{"compound": "NaBi3 (0001)", "space_group": "No. 194", "system": "t_film = 11.2 Å", "method": "PBEsol", "surface energy [J/m²]": 0.34}
{"compound": "K2TaNbO6", "space_group": "No. 123", "system": "neutral potassium vacancy, calculated in a cell of 30 atoms", "method": "PBEsol", "remark": "doubtful", "net spin moment of the cell [μB]": 0.348, "largest spin moment on one atom [μB]": 0.022}
{"compound": "Y3Ru (100)", "space_group": "No. 62", "system": "t_film = 7.2 Å", "method": "PBEsol", "surface energy [J/m²]": 1.09}
{"compound": "WS2", "system": "neutral tungsten on the sulfur site in a sheet, calculated in a cell of 36 atoms", "method": "HSE06@PBE", "remark": "doubtful", "electron affinity [eV]": 4.11}